Computed values

With DFT-HSE06, we obtain for CoCu<sub>5</sub>Al (space group I4mm) a net magnetic moment μ of 0.30 μ_B/atom.

With DFT-r2SCAN, we obtain for the (100) surface of Fe3RhPd2 (space group Cmmm) (3.8 Å film) a net magnetic moment μ of 1.92 μ_B/atom.

With HISS, we obtain for SrVZnF6 (space group P312) a net magnetic moment μ of 0.33 μ_B/atom.

With r2SCAN+rVV10, we obtain for RbMnBr3 (space group P63/mmc) (remark: not the ground state) a net magnetic moment μ of 1.00 μ_B/atom.

With MS-B86bl, we obtain for NpPd<sub>2</sub>Si<sub>2</sub> (space group I4/mmm) (remark: not the ground state) a net magnetic moment μ of 0.73 μ_B/atom.

Calculations on zircon-type EuCrO<sub>4</sub> with TASK yield a net magnetic moment μ of 1.17 μ_B/atom.

With LDA+SOC, we obtain for Co3PtNi2 (space group I41/amd) a net magnetic moment μ of 1.08 μ_B/atom.

With DFT-HSE06, we obtain for the VPd<sub>2</sub>NiGe<sub>2</sub>(001) surface (space group P-4m2) (19.9 Å slab) a net magnetic moment μ of 0.52 μ_B/atom.

Calculations on the NiAgCu<sub>5</sub>(11-20) surface (space group R3m) (3.9 Å slab) with DFT-PBEsol yield a net magnetic moment μ of 0.08 μ_B/atom.

With DFT-HSE06, we obtain for the Fe<sub>3</sub>PtNi<sub>3</sub>(100) surface (space group I4mm) (5.1 Å slab) (remark: doubtful: the cells may differ in a second way, such as a distortion that only some of them made, so their differences needn't come from the stated change) a net magnetic moment μ of 1.80 μ_B/atom.

With vdW-DF-cx, we obtain for the (10-10) surface of Ti3IrCo2 (space group P-3m1) (11.0 Å film) a net magnetic moment μ of 0.09 μ_B/atom.

Calculations on the (11-20) surface of Cr2C (space group R-3m) (6.9 Å film) with DFT-r2SCAN yield a net magnetic moment μ of 0.46 μ_B/atom.

Calculations on BaMnIn<sub>3</sub> (space group Pm-3m) with DFT-r2SCAN yield a net magnetic moment μ of 0.38 μ_B/atom.

With DFT-r2SCAN, we obtain for the (10-10) surface of Rh5Co (space group P-3m1) (9.2 Å film) a net magnetic moment μ of 0.48 μ_B/atom.

Calculations on the (100) surface of Co2PdSi2 (space group P4/mbm) (6.6 Å film) with PBEsol+SOC yield a net magnetic moment μ of 0.18 μ_B/atom.

Calculations on NiCu (space group Pnma) with HSEsol yield a net magnetic moment μ of 0.44 μ_B/atom.